DFT results

r²SCAN+rVV10 run on Ag2SiO3(001)/BAsO4(100) interface finished: ideal work of separation = 1.55 J m⁻², shortest film–substrate distance = 1.45 Å, interface dipole = -1.98 eV
r²SCAN+rVV10 with HSE06 band edges run on I4/mmm Ba2ZrS4(110) on P63/mmc MoSe2(0001) finished: ΔE_v (Ba2ZrS4 relative to MoSe2) = -0.762 eV, ΔE_c (Ba2ZrS4 relative to MoSe2) = -0.802 eV
r²SCAN+rVV10 run on P213 OsSi(110) on Ia-3 Sc2O3(110) finished: ideal work of separation = 2.26 J m⁻², shortest film–substrate distance = 1.67 Å, interface dipole = 2.88 eV
r²SCAN+rVV10 with HSE06 band edges run on Cu2ZnGeSe4(001)/LaSF(001) heterostructure finished: ΔE_v (Cu2ZnGeSe4 relative to LaSF) = 1.80 eV, ΔE_c (Cu2ZnGeSe4 relative to LaSF) = 0.244 eV
r²SCAN+rVV10 with HSE06 band edges run on GaAs(110)/CuInO2(11-20) heterostructure finished: ΔE_v (GaAs relative to CuInO2) = 0.747 eV, ΔE_c (GaAs relative to CuInO2) = 0.366 eV
r²SCAN+rVV10 run on NbP(101)/RbGeI3(100) interface, fit 3 finished: shortest film–substrate distance = 2.36 Å, interface dipole = -0.784 eV
r²SCAN+rVV10 with HSE06 band edges run on HfMo2(110)/ScPtSb(110) Schottky contact (remark: this method failed a lab check: a barrier's change between two metals on one substrate) finished: E_c − E_F at the interface = 0.898 eV, E_F − E_v at the interface = -0.121 eV
r²SCAN+rVV10 run on R-3 CrGeTe3(0001) on P63/mmc InGaO3(0001) finished: ideal work of separation = 0.279 J m⁻², shortest film–substrate distance = 3.32 Å, interface dipole = -0.237 eV
r²SCAN+rVV10 run on Pmc21 ScAlN2(010) [wurtzite (10-10)] on F-43m CdS(110) finished: ideal work of separation = 1.40 J m⁻², shortest film–substrate distance = 2.17 Å, interface dipole = -1.81 eV
HSE06 + spin-orbit coupling run on Hg0.25Cd0.6875Mg0.0625Te/InSb heterojunction, (110) orientation, at the in-plane lattice constant of InSb finished: ΔE_v (Hg0.25Cd0.6875Mg0.0625Te relative to InSb) = -0.549 eV, calculated bandgap of Hg0.25Cd0.6875Mg0.0625Te = 0.887 eV, calculated bandgap of InSb = 0.0771 eV
a dielectric-dependent hybrid + spin-orbit coupling run on β-(Al0.75Ga0.25)2O3/β-AlGaO3 heterojunction, (001) orientation, at the in-plane lattice constant of β-AlGaO3 finished: ΔE_c (β-AlGaO3 relative to β-(Al0.75Ga0.25)2O3) = -0.380 eV, calculated bandgap of β-(Al0.75Ga0.25)2O3 = 6.91 eV, calculated bandgap of β-AlGaO3 = 6.35 eV
r²SCAN+rVV10 run on Fd-3m LaMg2(100) on Fm-3m TaN(100) finished: ideal work of separation = 2.06 J m⁻², shortest film–substrate distance = 2.13 Å, contact potential difference (CPD) = 0.486 eV